Computed values

KAgNi2F6 in Fm-3m was studied in r2SCAN+U, where its magnetization M equals 0.00 Bohr magnetons per atom. Within r2SCAN, iron titanium sulfide (Fe3TiS4) in P-43m is found to have a V/N of 20.6 Å³/atom.